## beta-NaN3, started as R3m
DFT-PBEsol results
relative energy vs. the R-3m polymorph: 0.00 meV atom⁻¹

## TlInS2-III
DFT-r2SCAN results
remark: doubtful: it includes the strain energy of another functional's geometry
relative energy vs. the R-3m polymorph: -2.49 meV atom⁻¹